r2SCAN meta-GGA gives N_O with added H near the a-Al2O3/a-InGaZnO4 interface (a-InGaZnO4 side of interface 2, d = 2.7 Å) (remark: one site in one model; shallow levels aren't counted; includes a wider rearrangement of the stack; its depth differs with its charge) a preferred charge state for a Fermi level at the valence band top of amorphous InGaZnO4 of 4 e and an equilibrium defect charge in the n-type limit, EF = EC of amorphous InGaZnO4 of 0.00 e.
HISS gives an O vacancy with added N near the interface of amorphous SiO2 on amorphous InGaZnO4 (model 2) (0.5 Å into the amorphous SiO2 from interface 2) (remark: one site in one model; shallow levels aren't counted; includes a wider rearrangement of the stack) a preferred charge state for a Fermi level at the valence band top of amorphous InGaZnO4 of 3 e and an equilibrium defect charge in the n-type limit, EF = EC of amorphous InGaZnO4 of -1 e.
HSE06 hybrid DFT predicts that V_O near the a-HfO2/a-InGaZnO4 interface (distance to interface 1 = 0.7 Å, in a-InGaZnO4, nearest neighbors 1 × Hf, 1 × In, 1 × Zn) (remark: one site in one model; shallow levels aren't counted; a nearby site is lower; a lower state of another sort isn't counted; a lower structure may be missing) has a preferred charge state for a Fermi level at the valence band top of amorphous InGaZnO4 of 2 e and an equilibrium defect charge in the n-type limit, EF = EC of amorphous InGaZnO4 of 0.00 e.